DFT results

- wurtzite AlN (space group P63mc), W on Al's site, charge +1, spin 1, about C3v symmetry, nucleus: Al with 4 N at 1.86 to 1.92 Å, 2.96 Å from the atom with the most spin, mean of 3 alike: DFT-HSE06 (remark: the isotropic part lacks core polarization) isotropic hyperfine parameter a for ²⁷Al 17.7 MHz, axial part b of the aluminum-27 hyperfine interaction (A∥ = A_iso + 2b) 0.86 MHz
- C1 Mo2 (space group Pbcn), vacancy-mediated Os diffusion, on Mo's site, paired with a vacancy of Mo, axes a < c < b, rich limits set by the pure elements or spontaneous vacancies, ignoring other compounds: RPBE on r2SCAN geometries (remark: the same calculation in r2SCAN missed its lab check; diffusion in real samples may be far faster) activation energy of diffusion with equilibrium vacancies, Mo-rich 4.86 eV, activation energy of diffusion with equilibrium vacancies, C-rich 4.59 eV
- amorphous In-Ga-Zn oxide (In:Ga:Zn = 3:1:1), In atom (bonded to 5 O; 3.37 Å from the defect) at an O vacancy (charge +2; the missing O was bonded to 3 In and 1 Zn; nearest metals In at 2.5 Å, In at 2.6 Å, Zn at 2.7 Å, In at 2.9 Å and In at 3.4 Å): LAK on r2SCAN geometries (remark: such values missed their lab check, which had only other elements; a learned potential made the glass) nuclear quadrupole interaction constant C_Q(¹¹⁵In) -228 MHz
- H-saturated Si(100)-2×1 (two H per dimer, one on each Si), band of the C-C stretch of CH3 bonded to C (mixed with the rock of CH3 bonded to C; the 2nd highest in wavenumber of 3 such; one mode per cell) at the reacting site after the step Si-H* + Mo(NtBu)2(NMe2)2 → Si-Mo(NtBu)2(NMe2)* + HNMe2, 1.2 nm² cell: DFT-PBEsol (remark: the product may have lower forms) mean bond length ⟨r⟩ of the stretching bonds 1.532 Å
- restructured C54 TiSi₂(001) with 0.6 S nm⁻² adsorbed on the initially bare surface, reaction H2S(g) → S(surface) + H2(g), 1.57 nm² cell: RPBE//r2SCAN+rVV10 (remark: not checked against measurements; a rebuilt layer, which a real surface needn't reach) cumulative average reaction energy up to this coverage, starting from zero -1.62 eV
- dissociation of adsorbed SiH₂Cl₂ into SiHCl₂* and H* on the Ru/Si-terminated (110) surface of CsCl-type RuSi at an O precoverage of 12.3 nm⁻², 0.97 nm² cell: r2SCAN+rVV10//rev-vdW-DF2 (remark: the same calculation in rev-vdW-DF2 missed its lab check on clean surfaces' barriers; the layer has a lower arrangement that the search missed; the surface itself rearranges; the search may have missed a lower arrangement of the layer; may include a further rebuilding of the surface; any barrier to entering the layer is left out; no saddle, and the path may rise further; the top lies below the separated reactants or products) maximum energy along the proposed reaction path, relative to the gas-phase reactant -0.29 eV
- SiH₂I₂(a) → SiHI₂(a) + H(a) on Si-terminated NbSi₂(101̄2) predosed to a coverage of 16.3 F atoms/nm², 1.53 nm² cell: rev-vdW-DF2 (remark: this method missed its lab check on clean surfaces' barriers; the surface itself rearranges; it may split as it lands; the layer has a lower arrangement that the search missed; the layer rearranges into a higher form than its reference, and a lower one may exist; may include a further rebuilding of the surface; only an estimate, as no saddle converged) activation energy from the adsorbed reactant 2.13 eV
- the reaction Co(iPr-amd)2(g) + Si2H6(g) → CoSi2(s) + 2 HiPr-amd(g) + 2 H2(g), HiPr-amd: N,N'-diisopropylacetamidine, iPr-amd: N,N'-diisopropylacetamidinate: ωB97M(2) with measured sublimation enthalpies and rev-vdW-DF2's formation energy of the solid (remark: the same calculation in ωB97M-V missed its lab check) heat of reaction at 298 K (ΔH) -2.93 eV
- amorphous In-Zn mixed oxide with a molar In-to-Zn ratio of 2:1, O atom (bonded to 4 In at 2.11 to 2.26 Å), defect-free, quenched sample 5: LAK on r2SCAN geometries (remark: such values missed their lab check; a learned potential made the glass) ¹⁷O quadrupolar coupling constant C_Q 1.33 MHz
- α-GaN, Zn-Sc pair (Zn_{Ga}–Sc_{Ga}), charge 0, spin 1/2, about Cs symmetry, nucleus: N with 2 Ga at 1.91 Å, 1 Zn at 1.97 Å and 1 Sc at 2.06 Å, 3.25 Å from the atom with the most spin: DFT-HSE06 isotropic hyperfine parameter A_iso of ¹⁴N 3.43 MHz, dipolar hyperfine coupling T of ¹⁴N (A∥ = A_iso + 2T) 4.69 MHz, ¹⁴N NQCC -1.28 MHz, ηQ 0.31, N↑ − N↓ in the atom's Voronoi cell 0.088 electrons, s-orbital spin population in the atom's PAW sphere 0.002 electrons
- MgF₂(110) slab, ligand transfer F* + BCl3 → Cl* + BFCl2, which hands Cl to a top Mg atom (originally bonded to 5 F; already with 1 Cl in place of as many F), 1.58 nm² cell: r2SCAN+rVV10 (remark: this method missed its lab check on barriers; a lower path may exist) activation energy from the adsorbed state 1.05 eV, transition state energy with respect to the separated reactants -0.05 eV, reverse barrier height referenced to the adsorbed products 0.32 eV
- silicon-doped c-BN (F-43m) (Si on 1.56% of N sites, 1.3×10²¹ Si atoms per cm³), periodic array of neutral dopants, at the undoped r2SCAN lattice, site symmetry 3m, no spin-orbit coupling: TASK on r2SCAN geometries (remark: not checked against measurements; another form is close in energy, and other methods may prefer it) computed mean energy of the majority-spin Si p level in the gap relative to the VBM 1.63 eV, computed onset of the majority-spin Si p-derived gap state above the VBM 1.32 eV, computed highest energy of the majority-spin Si p-like gap state above the top of the valence band 1.88 eV, in-gap Si p-level filling (majority spin) 100 %, localisation on Si of the majority-spin Si p defect level in the gap 26 %
- a single Si adatom on bare GaAs(110): DFT-PBEsol (remark: the same calculation in r2SCAN+rVV10 missed its lab check on barriers; the adatom is metastable, as it's lower once it enters or rearranges the surface) ΔE_hop, easy direction 0.568 eV, activation energy for surface diffusion by hopping, second-lowest-barrier direction 0.933 eV
- rock-salt MgO, Ni substituting for Mg (Ni_{Mg}), net spin 1 μB at charge +1 and 2 μB at charge 0: DFT-r2SCAN (remark: from an extrapolated curve; such values missed their lab check) E_rel (q = +1, from the q = 0 geometry) 1.13 eV, Huang–Rhys factor in charge state +1, starting from the geometry of charge state 0 17
- C (space group Fd3̄m), substitutional In (In_{C}), charge +1, spin 1, about C3v symmetry: r2SCAN on HSE06 geometries (remark: such values missed their lab check; not corrected for spin contamination) ZFS parameter D (spin-spin only) 1572 MHz, magnitude of the spin-spin contribution to the fine-structure parameter E 0.00 MHz
- sinoite (Si₂N₂O), N-B pair (N_{O}–B_{Si}), in its lowest form at each charge: DD-r2SCAN (remark: the supercell may bias an open shell's anisotropy; not checked against measurements) strain derivative of the formation energy in charge state 0 under tensile biaxial strain in the (001) plane 68 meV/%, formation energy change per unit tensile strain under [100] uniaxial stress, defect charge 0 20 meV/%